[HSE] orthorhombic Hf₀.₅Zr₀.₅O₂(100)/amorphous SiO₂ stack, added F atom (bonded to 1 Hf at 2.11 Å and 1 Zr at 2.16 Å with an angle of 125°; 0.7 Å into the orthorhombic Hf0.5Zr0.5O2 from the interface) at an O vacancy with added F (charge -1; 0.7 Å into the orthorhombic Hf0.5Zr0.5O2 from the interface) in a stack (remark: one small model of the interface; the alloy is an ordered stand-in): intrinsic-atomic-orbital (IAO) charge of F (ground state) = -0.51 e
[HSE] Al₂SiO₅/GaN(0001) interface, added F atom (bonded to 1 Ga at 1.84 Å and 1 Al at 2.10 Å with an angle of 149°; 0.7 Å into the amorphous Al2SiO5 from the interface at the Ga face (0001) of GaN) at a Ga dangling bond (backed by three N) with added F (charge 0; 0.2 Å into the GaN from the interface at the Ga face (0001) of GaN) in a stack (remark: one small model of the interface): intrinsic-atomic-orbital (IAO) charge of F (ground state) = -0.49 e